{"compound": "Sc3Zr3MnBi2", "space_group": "P-62m", "method": "MACE-MPA-0 (machine-learned potential)", "mean atomic volume [Å^3/atom]": 23.1}
{"compound": "Fe2Co", "space_group": "P-3m1", "method": "DFT-PBEsol", "mean atomic volume [Å^3/atom]": 11.0}